DFT results

optB88-vdW//rev-vdW-DF2 predicts that the reaction Rh(CH2CHCH2)3* → Rh(CH2CHCH2)2* + CH2CHCH2* on Rh(111) precovered with 3.8 I per nm² (1.57 nm² cell) (remark: the same calculation in rev-vdW-DF2 missed its lab check on clean surfaces' barriers; any barrier to entering the layer is left out; only an estimate, as no saddle converged) has a transition-state energy relative to the gas-phase reactant of -1.06 eV. optB88-vdW//rev-vdW-DF2 predicts that the dissociation of adsorbed HCHO into adsorbed HCO and H on CH<sub>2</sub>CHCH<sub>2</sub>-precovered Mo(110) (2.7 CH<sub>2</sub>CHCH<sub>2</sub> per nm²) (1.12 nm² cell) (remark: the same calculation in rev-vdW-DF2 missed its lab check on clean surfaces' barriers; any barrier to entering the layer is left out) has a transition-state energy relative to the gas-phase reactant of -1.68 eV. rev-vdW-DF2 gives the reaction IrCp(CO)2* → Ir(CO)2* + (Cp)* on Ir(211) precovered with 7.7 CO per nm² (1.82 nm² cell) (remark: this method missed its lab check on clean surfaces' barriers; the saddle has no imaginary mode on a rigid slab) a transition-state energy relative to the gas-phase reactant of -2.86 eV. rev-vdW-DF2 predicts that the reaction HCHO* → HCO* + H* on Ru(0001) precovered with 5.9 C2H5 per nm² (1.02 nm² cell) (remark: this method missed its lab check on clean surfaces' barriers; any barrier to entering the layer is left out) has a transition-state energy relative to the gas-phase reactant of -0.63 eV. rev-vdW-DF2 gives the reaction Ni(dmap)2* → Ni(CH3N(CH3)CH2C(CH3)O)(dmap)* + H* on Al/Ni-terminated NiAl(110) precovered with 1.2 dmap per nm² (1.64 nm² cell, dmap: 1-dimethylamino-2-propoxide) (remark: this method missed its lab check on clean surfaces' barriers; the layer has a lower arrangement that the search missed; the search may have missed a lower arrangement of the layer; any barrier to entering the layer is left out) a transition-state energy relative to the gas-phase reactant of -0.18 eV. rev-vdW-DF2 predicts that the reaction Si2H6* → SiH3SiH2* + H* on Si-terminated tetragonal MoSi2(112) precovered with 8.1 Cl per nm² (1.24 nm² cell) (remark: this method missed its lab check on clean surfaces' barriers; the layer has a lower arrangement that the search missed; the saddle has no imaginary mode on a rigid slab; the surface itself rearranges; the layer rearranges into a higher form than its reference, and a lower one may exist; may include a further rebuilding of the surface) has a transition-state energy relative to the gas-phase reactant of 0.38 eV and a coverage-induced shift of the transition-state energy from its clean-surface value, both relative to the gas phase of 0.36 eV. RPBE//rev-vdW-DF2 gives the Si<sub>2</sub>H<sub>6</sub>* → 2SiH<sub>3</sub>* step on Si-terminated TaSi<sub>2</sub>(10-12) + 9.2 Cl/nm² (1.53 nm² cell) (remark: the layer has a lower arrangement that the search missed; the surface itself rearranges; counts from the reactant's rearranged layer; the top may be too high, as its layer is in a higher form than the reactant's; may include a further rebuilding of the surface; the layer is metastable; only an estimate, as no saddle converged) a transition-state energy relative to the gas-phase reactant of 3.91 eV. rev-vdW-DF2 gives the reaction Ru(EtCp)2* → Ru(EtCp)* + (EtCp)* on Al-terminated RuAl(100) precovered with 13.6 H per nm² (1.61 nm² cell) (remark: this method missed its lab check on clean surfaces' barriers; any barrier to entering the layer is left out; DFT didn't follow the whole path) a transition-state energy relative to the gas-phase reactant of -0.23 eV. optB88-vdW//rev-vdW-DF2 gives the reaction SiH3N(CH3)2* → N(CH3)2* + SiH3* on Co/Si-terminated CoSi(100) precovered with 1.9 (Cp) per nm² (1.56 nm² cell) (remark: the same calculation in rev-vdW-DF2 missed its lab check on clean surfaces' barriers) a transition-state energy relative to the gas-phase reactant of -0.74 eV.